crystal, space group, system, theory, result
Li3BaTa4O12, "Im-3, No. 204", "neutral vacancy on the O sublattice, cell size N_atoms = 40", TM, N(E) within ~0.4 eV of EF 0.171 states/eV per atom
LaCu2GaSn, "P4/nmm, No. 129", "neutral Ga-on-Sn antisite, cell size N_atoms = 30", r2SCAN, N(E) within ~0.4 eV of EF 0.439 states/eV per atom
Pt2Si, "P31m, No. 157", "Cr substitutional on Si (9-fold site), 1 out of 9", HSE06, N(E) within ~0.4 eV of EF 0.209 states/eV per atom; spin polarization near EF 9.87 %; M_tot per cell 3.202 μB; largest atomic spin magnetic moment 3.116 μB
Mg2Zn3Ga4, "Fmmm, No. 69", -, HSE12s, N(E) within ~0.4 eV of EF 0.315 states/eV per atom
MnCoGe, "P6_3/mmc, No. 194", "Mo substitutional on Co, 1 out of 12", PBEsol, N(E) within ~0.4 eV of EF 0.811 states/eV per atom; spin polarization near EF -5.54 %; M_tot per cell 34.04 μB; largest atomic spin magnetic moment 2.568 μB
V2Ir3Al, P4/mmm, "Cd substituting for Al, 1 in 4", r2SCAN, N(E) within ~0.4 eV of EF 0.790 states/eV per atom
La2AgIr3Ge4, "C222, No. 21", -, PBEsol, N(E) within ~0.4 eV of EF 0.596 states/eV per atom
SrHfB2C2, P-3m1, "N substituting for C, 1 in 8", r2SCAN, N(E) within ~0.4 eV of EF 0.223 states/eV per atom
Sr2AgCu3P4, "P-4m2, No. 115", "neutral Ag-on-P antisite (site 1 of 3), cell size N_atoms = 30", r²SCAN+SOC, N(E) within ~0.4 eV of EF 0.303 states/eV per atom
MgZrPtPd, "F-43m, No. 216", "Zn substitutional on Mg, 1 out of 8", r²SCAN+SOC, N(E) within ~0.4 eV of EF 0.555 states/eV per atom
TaWMoP3, "R3, No. 146", "Ti substitutional on Ta, 1 out of 4", r²SCAN+SOC, N(E) within ~0.4 eV of EF 0.442 states/eV per atom
Y10In3Te3, "P-62m, No. 189", "neutral vacancy on the In sublattice, cell size N_atoms = 32", r2SCAN, N(E) within ~0.4 eV of EF 0.797 states/eV per atom
La5Pd2Al, "Fmmm, No. 69", -, MS-B86bl, N(E) within ~0.4 eV of EF 1.114 states/eV per atom
TiNb2TaC4, P4/mmm, "W substituting for Ti, 25% W", HSE06, N(E) within ~0.4 eV of EF 0.285 states/eV per atom
Ta7Cr, "R-3m, No. 166", "neutral interstitial B, cell size N_atoms = 32", HSE06, N(E) within ~0.4 eV of EF 0.892 states/eV per atom
MgLa2Y, C2/m, "neutral Mg-on-Y antisite, 32-atom cell", r²SCAN+SOC, N(E) within ~0.4 eV of EF 1.181 states/eV per atom